DFT results

| Compound | System | Theory | Bond distance of the new Si–F bond in the final state [Å] | Bond distance of the new N–C bond in the final state [Å] |
|---|---|---|---|---|
| α-cristobalite SiO2(101) with 4.9 single silanols per nm² | etch step (*NH)3SiF + CH3F(g) → (*NH)2SiF2 + *NH(CH3) (CH3F breaking the Si-N back bond; NH in place of three of the site's O neighbours), 1.63 nm² cell | r2SCAN+rVV10 | 1.61 | 1.49 |